First-principles data

La2Pd3Ga2 in Cmcm, neutral Pd vacancy, Pd-rich / r2SCAN / defect formation energy: 1.64 eV
Al2BiSb in I-42d, neutral vacant Al site, Al-rich / r²SCAN+rVV10 / defect formation energy: 2.36 eV